{"formula": "TiN", "sg": "Fm-3m", "case": "Ar migration by the interstitial mechanism, at rest Ar takes a site of N and pushes that atom out, under 1 bar of Ar, as if the solution stayed dilute and no compound formed", "xc": "r2SCAN+rVV10 + harmonic transition-state theory on rescaled r2SCAN geometries and vibrations", "remark": "not checked against measurements; the small cell strains the interstitial, raising its energy; the small cell strains the saddle, raising its energy", "log10 of the permeability in atoms/(m s) (100 °C)": -205.7, "log10 of the permeability in atoms/(m s) (400 °C)": -107.3, "log10 of the permeability in atoms/(m s) (800 °C)": -61.6}
{"formula": "ScAl3", "sg": "Pm-3m, no. 221", "case": "sulfur interstitial migration, p(H2S) = p(H2) = 1 bar, assuming a dilute solution and no compound formation", "xc": "PBEsol + harmonic transition-state theory on rescaled r2SCAN geometries and vibrations", "remark": "not checked against measurements", "log10 of the permeability in atoms/(m s) (100 °C)": -19.2, "log10 of the permeability in atoms/(m s) (400 °C)": -1.8, "log10 of the permeability in atoms/(m s) (800 °C)": 6.4}
{"formula": "RuSi", "sg": "Pm-3m", "case": "B migration by the interstitial mechanism, under 1 bar each of B2H6 and H2, as if the solution stayed dilute and no compound formed", "xc": "RPBE + harmonic transition-state theory on rescaled r2SCAN geometries and vibrations", "remark": "not checked against measurements", "log10 of the permeability in atoms/(m s) (100 °C)": -25.1, "log10 of the permeability in atoms/(m s) (400 °C)": -1.5, "log10 of the permeability in atoms/(m s) (800 °C)": 9.6}
{"formula": "Nb", "sg": "Im-3m, no. 229", "case": "oxygen interstitial migration, exposed to O2 at 1 bar, extrapolated from infinite dilution, ignoring compound formation", "xc": "RPBE + harmonic transition-state theory on rescaled r2SCAN geometries and vibrations", "remark": "the same calculation in r2SCAN missed its lab check on diffusivities; beyond the dilute limit, so only a formal value", "log10 of the permeability in atoms/(m s) (100 °C)": 50.6, "log10 of the permeability in atoms/(m s) (400 °C)": 36.0, "log10 of the permeability in atoms/(m s) (800 °C)": 29.3}
{"formula": "NiSi", "sg": "Pnma, no. 62", "case": "chlorine interstitial migration, kick-out configuration with Cl in place of Si at the energy minimum, transport along the fastest axis [010], 1 bar Cl2 atmosphere, hypothetical dilute solution with no compound forming", "xc": "r2SCAN+rVV10 + harmonic transition-state theory on rescaled r2SCAN geometries and vibrations", "remark": "not checked against measurements; the small cell strains the interstitial, raising its energy; the small cell strains the saddle, raising its energy; one saddle of the network is mostly a move of host atoms, with an assumed prefactor; an unconverged hop may be higher; a lower path may have been missed; reaching this path from the most stable site may cost more", "log10 of the permeability in atoms/(m s) (100 °C)": -66.6, "log10 of the permeability in atoms/(m s) (400 °C)": -28.9, "log10 of the permeability in atoms/(m s) (800 °C)": -11.4}
{"formula": "TiAl", "sg": "P4/mmm", "case": "F migration by the interstitial mechanism, in the fastest direction, along [001], under 1 bar each of HF and H2, as if the solution stayed dilute and no compound formed", "xc": "PBEsol + harmonic transition-state theory on rescaled r2SCAN geometries and vibrations", "remark": "not checked against measurements; run without spin, though r2SCAN would give the crystal moments", "log10 of the permeability in atoms/(m s) (100 °C)": -2.1, "log10 of the permeability in atoms/(m s) (400 °C)": 6.9, "log10 of the permeability in atoms/(m s) (800 °C)": 11.2}
{"formula": "TaN", "sg": "P-62m, no. 189", "case": "oxygen interstitial migration, oxygen substitutes for and ejects a lattice nitrogen atom during migration, along [001], where diffusion is fastest, exposed to O2 gas at 1 bar, hypothetical dilute solid solution with no compound formed", "xc": "r2SCAN+rVV10 + harmonic transition-state theory on rescaled r2SCAN geometries and vibrations", "remark": "not checked against measurements; a lower path may have been missed; beyond the dilute limit, so only a formal value", "log10 of the permeability in atoms/(m s) (100 °C)": -16.6, "log10 of the permeability in atoms/(m s) (400 °C)": -1.0, "log10 of the permeability in atoms/(m s) (800 °C)": 6.3}
{"formula": "Pt", "sg": "Fm-3m", "case": "H migration by the interstitial mechanism, no tunneling, under 1 bar of H2, as if the solution stayed dilute and no compound formed", "xc": "r2SCAN+rVV10 + harmonic transition-state theory on rescaled r2SCAN geometries and vibrations", "remark": "the same calculation in r2SCAN missed its lab check on activation energies; run without spin, though r2SCAN would give the crystal moments; rough, as the barrier is comparable to kT", "log10 of the permeability in atoms/(m s) (100 °C)": 10.8, "log10 of the permeability in atoms/(m s) (400 °C)": 14.7, "log10 of the permeability in atoms/(m s) (800 °C)": 16.4}